First-principles data

GeLaSi (I4̄m2) | r2SCAN | plasma frequency 4.76 eV | rms Fermi velocity 6.13 ×10⁵ m/s | resistivity times mean free path 14.7 ×10⁻¹⁶ Ω m² | lowest plasma frequency 4.54 eV | highest plasma frequency 5.17 eV | resistivity times mean free path along best axis 13.3 ×10⁻¹⁶ Ω m²
Au₂Ca₈Sn (C2/m) | r2SCAN | plasma frequency 2.13 eV | rms Fermi velocity 3.25 ×10⁵ m/s | resistivity times mean free path 38.3 ×10⁻¹⁶ Ω m² | lowest plasma frequency 1.87 eV | highest plasma frequency 2.33 eV | resistivity times mean free path along best axis 33.1 ×10⁻¹⁶ Ω m²
CoMoP (P2₁/m) | r2SCAN | plasma frequency 1.64 eV | rms Fermi velocity 1.85 ×10⁵ m/s | resistivity times mean free path 35.9 ×10⁻¹⁶ Ω m² | lowest plasma frequency 1.09 eV | highest plasma frequency 2.12 eV | resistivity times mean free path along best axis 22.1 ×10⁻¹⁶ Ω m²
MgPd15Sb4 (P4/mmm) | r2SCAN | plasma frequency 2.87 eV | rms Fermi velocity 3.54 ×10⁵ m/s | resistivity times mean free path 23.3 ×10⁻¹⁶ Ω m² | lowest plasma frequency 2.20 eV | highest plasma frequency 3.16 eV | resistivity times mean free path along best axis 19.2 ×10⁻¹⁶ Ω m²
InSnF6 (Fm-3m) | r2SCAN | plasma frequency 2.88 eV | rms Fermi velocity 5.89 ×10⁵ m/s | resistivity times mean free path 35.7 ×10⁻¹⁶ Ω m²
C14 Laves phase Ni₂U | r2SCAN | plasma frequency 1.37 eV | rms Fermi velocity 1.04 ×10⁵ m/s | resistivity times mean free path 31.4 ×10⁻¹⁶ Ω m² | lowest plasma frequency 1.32 eV | highest plasma frequency 1.40 eV | resistivity times mean free path along best axis 29.5 ×10⁻¹⁶ Ω m²
As₄Ni₄V₃ (Pm) | r2SCAN | plasma frequency 1.73 eV | rms Fermi velocity 1.89 ×10⁵ m/s | resistivity times mean free path 35.0 ×10⁻¹⁶ Ω m² | lowest plasma frequency 1.19 eV | highest plasma frequency 2.20 eV | resistivity times mean free path along best axis 25.7 ×10⁻¹⁶ Ω m²
Ti2SnS (R3m) | r2SCAN | plasma frequency 3.48 eV | rms Fermi velocity 3.86 ×10⁵ m/s | resistivity times mean free path 17.2 ×10⁻¹⁶ Ω m² | lowest plasma frequency 2.94 eV | highest plasma frequency 3.72 eV | resistivity times mean free path along best axis 14.6 ×10⁻¹⁶ Ω m²